DFT results

r2SCAN run on Eu2ZnVO2S2 in P3m1, trigonal finished: nearest-neighbour Zn–O distance = 1.89 angstrom, nearest-neighbour V–O distance = 1.92 angstrom, nearest-neighbour Eu–O distance = 2.34 angstrom, nearest-neighbour Zn–S distance = 2.39 angstrom, nearest-neighbour V–S distance = 2.45 angstrom
r2SCAN run on dizirconium carbide (Zr2C) in R-3m, rhombohedral finished: ρλ figure of merit along the worst transport axis = 25.6 ×10⁻¹⁶ Ω m²
r²SCAN+rVV10 run on La3YTe6 in P2_1/c, monoclinic finished: electron effective mass along a direction 3° from [100] = 0.83 m_0, electron effective mass at 3° from the normal to the ab plane = 1.2 m_0, effective electron mass in the b direction = 1.9 m_0
r2SCAN run on Ca2ScIrO6 in P2_1/c, monoclinic finished: principal EFG component Vzz at the Ca site = -2.16 ×10²¹ V/m², asymmetry parameter η of the Ca EFG tensor = 0.04, absolute value of the nuclear quadrupole coupling constant of calcium = 2.13 MHz, highest-frequency Ca NQR line = 0.457 MHz, principal EFG component Vzz at the Sc site = -0.72 ×10²¹ V/m², asymmetry parameter η of the Sc EFG tensor = 0.83